An O atom (neighbours Ga at 1.84 Å (which has 4 O), Ga at 1.90 Å (4 O), In at 2.11 Å (4 O); 2.3 Å from the defect) at an O vacancy (charge +2; the missing O was bonded to 1 In and 2 Ga; nearest metals In at 2.5 Å, Ga at 2.6 Å, Ga at 2.8 Å, Zn at 3.3 Å and Zn at 3.3 Å) in low-density a-InGaZnO₄ model with ρ = 4.75 g·cm⁻³ (1 eV broadening, energy scale calibrated to ZnO's measured peak) was studied in r2SCAN with a full core hole (remark: not checked against measurements; a learned potential made the glass), where its peak cross-section of the O K-edge absorption (1st of 3 peaks) equals 0.80 Mb, its peak cross-section of the O K-edge absorption (2nd of 3 peaks) equals 1.12 Mb and its peak cross-section of the O K-edge absorption (3rd of 3 peaks) equals 0.86 Mb.